DFT results

| Compound | Functional | Remark | Result |
|---|---|---|---|
| Fm-3m GeTe(111)/P-3m1 HfS2(0001) | r2SCAN+rVV10 | - | ideal work of separation 0.26 J m⁻²; shortest distance across the interface 2.92 Å; potential step due to the interface dipole -0.54 eV |
| Cmcm FeAl6(001)/Cmce LaOS(111) | r2SCAN+rVV10 | this method failed a lab check: work of separation | ideal work of separation 1.88 J m⁻² |
| P4/mbm Nb3B2(100)/F-43m GaSb(110) | r2SCAN+rVV10 | this method failed a lab check: work of separation | ideal work of separation 2.51 J m⁻² |
| Fd-3m LaRh2(110)/F-43m NbRuSb(110) | r2SCAN+rVV10 | this method failed a lab check: work of separation | ideal work of separation 3.17 J m⁻² |
| P63mc InN(11-20) on I4/m Ba2CaWO6(001) | r2SCAN+rVV10 | - | ideal work of separation 1.87 J m⁻²; shortest distance across the interface 2.02 Å; potential step due to the interface dipole 1.09 eV |
| R-3c Ga2O3(01-12)/Fm-3m SrO(100) | r2SCAN+rVV10 | - | ideal work of separation 2.34 J m⁻²; shortest distance across the interface 2.03 Å; potential step due to the interface dipole 2.98 eV |
| Fm-3m Th(100)/Pm-3m TmMg(100) | r2SCAN+rVV10 | - | ideal work of separation 2.00 J m⁻²; shortest distance across the interface 3.24 Å; work function difference (Th minus TmMg) 0.43 eV |
| Nb(110)/HfO2(110) (polar orthorhombic hafnia structure) | r2SCAN+rVV10 | this method failed a lab check: a work of adhesion's change between two substrates | ideal work of separation 2.13 J m⁻²; min(W_sep, 2γ_metal) 2.13 J m⁻²; contact angle θ 98 ° |